{"compound": "gaseous YCl2(OiPr)", "system": "name: dichloro(isopropoxo)yttrium", "method": "ωB97X-D3(BJ)", "centre-to-ligand Y–Cl distance [Å]": 2.465, "R_Y–O [Å]": 1.979, "θ_Cl-Y-Cl [°]": 123, "smallest Cl–Y–O bond angle [°]": 118, "θ_max(Cl–Y–O) [°]": 119}